First-principles data

Mg2AlTaO6 (P4/mmm) / DFT (PBEsol) / conduction-band effective mass: 0.33 m_e
silicon diselenide (Ibam), -3.6% [001] uniaxial strain, lateral dimensions fixed / PBE+D3(BJ) / conduction-band effective mass: 0.54 m_e
lanthanum lutetium oxide (P3m1) / DFT (PBE) (remark: doubtful) / conduction-band effective mass: 1.20 m_e
Sn2GeSi3N8 (Pm), (010)-plane biaxial strain: -1% / DFT (PBE) / conduction-band effective mass: 0.32 m_e
Sr2SnS4 (Ama2), +2% [100] uniaxial strain, lateral dimensions fixed / GLLB-SC / conduction-band effective mass: 0.58 m_e
cubic barium chloride (Fm-3m), uniaxial strain ∥ [001]: +1% / WC (remark: doubtful) / conduction-band effective mass: 0.94 m_e
3C-silicon carbide, +1.2% shear deformation between [001] and [110] / GFN1-xTB (tight binding) (remark: doubtful) / conduction-band effective mass: 0.43 m_e [expt.: unstrained SiC (3C, F-43m): electron mass = 0.32 m_e (conductivity)]
ZrTiO4 (P21/m), at 15 GPa / DFT (PBEsol) / conduction-band effective mass: 1.73 m_e
Ga2AlBN4 (R3m) / DFT (PBEsol) / conduction-band effective mass: 0.41 m_e
MgPb2TeO6 (Fm-3m) / DFT (PBEsol) / conduction-band effective mass: 0.47 m_e
SnBiSbTe4, sheet / DFT-LDA / conduction-band effective mass: 0.10 m_e
ZnAl2SnN4 (Pm) / DFT (PBE) / conduction-band effective mass: 0.17 m_e
PbZnS2 (P63mc), at the lattice parameters of PbZnSe2 / DFT (PBE) / conduction-band effective mass: 0.38 m_e
YScGa2N4 (Cm) / DFT (PBE) / conduction-band effective mass: 0.18 m_e
BaTiTe2H2 (Pmm2) / GLLB-SC (remark: doubtful) / conduction-band effective mass: 0.72 m_e
In2Al3P4As (R3m) / DFT (PBEsol) / conduction-band effective mass: 0.35 m_e